r2SCAN ΔSCF gives a Ga atom (with a share of the trapped electrons; neighbours O at 1.88, 1.90 and 1.96 Å; nearest metal Zn at 2.51 Å; 1.62 Å from the defect) at an O vacancy (charge 0; the missing O was bonded to 2 In, 1 Ga and 1 Zn; nearest metals Ga at 1.6 Å, Zn at 1.7 Å, In at 2.5 Å, In at 3.2 Å and Ga at 3.8 Å) in low-density amorphous structure of InGaZnO4 at 5.24 grams per cubic centimetre (remark: not checked against measurements; a learned potential made the glass) a Ga 2p chemical shift in binding energy, referenced to the average of all Ga sites in the defect-free film of -0.68 eV.